When TiTaNb₂Co₈ [#160] is calculated with WC (remark: doubtful: it includes the strain energy of another functional's geometry), the formation energy from the elements is -0.3 eV/atom.